Computed values

Calculations on the elementary step SiHF* + * → SiH* + F* on Pt(111) with harmonic transition-state theory on optB88-vdW//rev-vdW-DF2 (remark: the same calculation in rev-vdW-DF2 missed its lab check on barriers; the saddle has no imaginary mode on a rigid slab) yield a lg(k_fwd/s⁻¹) at 200 °C of -6.6, a lg(k_fwd/s⁻¹) at 300 °C of -3.3, a lg(k_fwd/s⁻¹) at 400 °C of -0.9 and a log10(k_rev/s⁻¹) at 300 °C, per site at unit coverages of 11.2. Calculations on the reaction Al(CH3CH(CH2)CH3)3Cl* + Ni(tmeda)Cl* → Ni(CH3CH(CH2)CH3)(tmeda)Cl* + Al(CH3CH(CH2)CH3)2Cl* on Al-terminated NiAl(100) (tmeda: tetramethylethylenediamine) with harmonic transition-state theory on RPBE//rev-vdW-DF2 (remark: close to its periodic image, so may depend on the cell's size; only an estimate, as no saddle converged) yield a log10 of the site-normalized forward rate constant in s⁻¹ at unit coverages, 200 °C of -24.5, a log10 of the site-normalized forward rate constant in s⁻¹ at unit coverages, 300 °C of -18.0, a log10 of the site-normalized forward rate constant in s⁻¹ at unit coverages, 400 °C of -13.4 and a log10(k_rev/s⁻¹) at 300 °C, per site at unit coverages of 0.2.